{"formula": "Al16Pd7Zr6", "sg": "Fm-3m, #225", "xc": "DFT-r2SCAN", "Zr root mean square displacement (1D RMSD) at 0 K [Å]": 0.037, "Pd root mean square displacement (1D RMSD) at 0 K [Å]": 0.036, "Al root mean square displacement (1D RMSD) at 0 K [Å]": 0.050}
{"formula": "CaIn2Pt", "sg": "Cmcm, #63", "xc": "DFT-r2SCAN", "Ca root mean square displacement (1D RMSD) at 0 K [Å]": 0.055, "Pt root mean square displacement (1D RMSD) at 0 K [Å]": 0.033, "In root mean square displacement (1D RMSD) at 0 K [Å]": 0.039}
{"formula": "KBiW2O8", "sg": "C2/c", "xc": "DFT-r2SCAN", "K root mean square displacement (1D RMSD) at 0 K [Å]": 0.065, "Bi root mean square displacement (1D RMSD) at 0 K [Å]": 0.033, "W root mean square displacement (1D RMSD) at 0 K [Å]": 0.029, "O root mean square displacement (1D RMSD) at 0 K [Å]": 0.060}
{"formula": "Er3NdS6", "sg": "P21/m, #11", "xc": "DFT-r2SCAN", "Nd root mean square displacement (1D RMSD) at 0 K [Å]": 0.035, "Er root mean square displacement (1D RMSD) at 0 K [Å]": 0.034, "S root mean square displacement (1D RMSD) at 0 K [Å]": 0.050}
{"formula": "O6TaV2", "sg": "Amm2, #38", "xc": "r2SCAN+U", "Ta root mean square displacement (1D RMSD) at 0 K [Å]": 0.028, "V root mean square displacement (1D RMSD) at 0 K [Å]": 0.037, "O root mean square displacement (1D RMSD) at 0 K [Å]": 0.053}
{"formula": "ordered Mg2Sn0.5Si0.5", "sg": "R-3m, #166", "xc": "DFT-r2SCAN", "Mg root mean square displacement (1D RMSD) at 0 K [Å]": 0.061, "Sn root mean square displacement (1D RMSD) at 0 K [Å]": 0.039, "Si root mean square displacement (1D RMSD) at 0 K [Å]": 0.055}
{"formula": "CsDySe3Zn", "sg": "Cmcm, #63", "xc": "r2SCAN+rVV10", "Cs root mean square displacement (1D RMSD) at 0 K [Å]": 0.049, "Dy root mean square displacement (1D RMSD) at 0 K [Å]": 0.036, "Zn root mean square displacement (1D RMSD) at 0 K [Å]": 0.049, "Se root mean square displacement (1D RMSD) at 0 K [Å]": 0.043}
{"formula": "OTl2", "sg": "R-3m, #166", "xc": "r2SCAN+rVV10", "Tl root mean square displacement (1D RMSD) at 0 K [Å]": 0.039, "O root mean square displacement (1D RMSD) at 0 K [Å]": 0.074}
{"formula": "InGeSe3", "sg": "P-31m", "xc": "r2SCAN+rVV10", "In root mean square displacement (1D RMSD) at 0 K [Å]": 0.043, "Ge root mean square displacement (1D RMSD) at 0 K [Å]": 0.042, "Se root mean square displacement (1D RMSD) at 0 K [Å]": 0.044}
{"formula": "CaH4MgNi", "sg": "P213, #198", "xc": "DFT-r2SCAN", "Ca root mean square displacement (1D RMSD) at 0 K [Å]": 0.059, "Mg root mean square displacement (1D RMSD) at 0 K [Å]": 0.058, "Ni root mean square displacement (1D RMSD) at 0 K [Å]": 0.044, "H root mean square displacement (1D RMSD) at 0 K [Å]": 0.147}
{"formula": "AgGeInS4", "sg": "I-4, #82", "xc": "r2SCAN+rVV10", "Ag root mean square displacement (1D RMSD) at 0 K [Å]": 0.054, "In root mean square displacement (1D RMSD) at 0 K [Å]": 0.043, "Ge root mean square displacement (1D RMSD) at 0 K [Å]": 0.044, "S root mean square displacement (1D RMSD) at 0 K [Å]": 0.056}
{"formula": "BaO3Ti", "sg": "P21/m, #11", "xc": "DFT-r2SCAN", "Ba root mean square displacement (1D RMSD) at 0 K [Å]": 0.039, "Ti root mean square displacement (1D RMSD) at 0 K [Å]": 0.041, "O root mean square displacement (1D RMSD) at 0 K [Å]": 0.066}
{"formula": "AgCuInGaTe4", "sg": "I-4", "xc": "r2SCAN+rVV10", "Ag root mean square displacement (1D RMSD) at 0 K [Å]": 0.051, "Cu root mean square displacement (1D RMSD) at 0 K [Å]": 0.054, "In root mean square displacement (1D RMSD) at 0 K [Å]": 0.043, "Ga root mean square displacement (1D RMSD) at 0 K [Å]": 0.046, "Te root mean square displacement (1D RMSD) at 0 K [Å]": 0.041}
{"formula": "chalcopyrite In0.5Al0.5As", "sg": "I-42d, #122", "xc": "r2SCAN+rVV10", "In root mean square displacement (1D RMSD) at 0 K [Å]": 0.041, "Al root mean square displacement (1D RMSD) at 0 K [Å]": 0.052, "As root mean square displacement (1D RMSD) at 0 K [Å]": 0.042}